Ga2SiSe (I-42d), +1.5% shear strain between [100] and [001] by SCAN0 -> strong-absorption onset (α = 10 μm⁻¹) 3.106 eV, spectral reflectance at 589 nm 28.44 %, n(589 nm) 3.285, optical extinction coefficient at a wavelength of 589 nm 0.000, n(193 nm) 2.262, optical extinction coefficient at a wavelength of 193 nm 2.880
BLiSe2 (No. 122), ε_[001] = -1.5%, uniaxial by rSCAN -> strong-absorption onset (α = 10 μm⁻¹) 4.161 eV, spectral reflectance at 589 nm 20.06 %, n(589 nm) 2.623, optical extinction coefficient at a wavelength of 589 nm 0.000, n(193 nm) 2.579, optical extinction coefficient at a wavelength of 193 nm 2.501
mercuric cyanamide (No. 14), (001)-plane biaxial strain: -1.5%, cell clamped out of plane by HSE06 -> strong-absorption onset (α = 10 μm⁻¹) 3.977 eV, spectral reflectance at 589 nm 14.43 %, n(589 nm) 2.225, optical extinction coefficient at a wavelength of 589 nm 0.000, n(193 nm) 2.187, optical extinction coefficient at a wavelength of 193 nm 0.714
Al2MgO6Si (No. 164) by r²SCAN+D3(BJ) -> strong-absorption onset (α = 10 μm⁻¹) 6.694 eV, spectral reflectance at 589 nm 7.077 %, n(589 nm) 1.725, optical extinction coefficient at a wavelength of 589 nm 0.001, n(193 nm) 1.968, optical extinction coefficient at a wavelength of 193 nm 0.114
BaCu2Se2 (No. 62), (001) plane strained biaxially by +1.5% by GW (G0W0 from r²SCAN) -> strong-absorption onset (α = 10 μm⁻¹) 2.227 eV, spectral reflectance at 589 nm 29.45 %, n(589 nm) 3.322, optical extinction coefficient at a wavelength of 589 nm 0.392, n(193 nm) 2.425, optical extinction coefficient at a wavelength of 193 nm 1.780
HfS6Zr (No. 6) by B3PW91 -> strong-absorption onset (α = 10 μm⁻¹) 3.105 eV, spectral reflectance at 589 nm 22.38 %, n(589 nm) 2.796, optical extinction coefficient at a wavelength of 589 nm 0.000, n(193 nm) 2.818, optical extinction coefficient at a wavelength of 193 nm 2.298
silver selenogallate (No. 84), using the AuGaSe2 cell parameters by HSE06 -> strong-absorption onset (α = 10 μm⁻¹) 4.009 eV, spectral reflectance at 589 nm 13.36 %, n(589 nm) 2.152, optical extinction coefficient at a wavelength of 589 nm 0.000, n(193 nm) 2.222, optical extinction coefficient at a wavelength of 193 nm 1.535 [experiment: unstrained AgGaSe2 (chalcopyrite, I-42d): refractive index = 2.6 (mid-infrared)]
Rb2PbCd2Se4 (C2/m), at 2 GPa by PBEsol -> strong-absorption onset (α = 10 μm⁻¹) 2.474 eV, spectral reflectance at 589 nm 29.21 %, n(589 nm) 3.338, optical extinction coefficient at a wavelength of 589 nm 0.204, n(193 nm) 1.518, optical extinction coefficient at a wavelength of 193 nm 1.955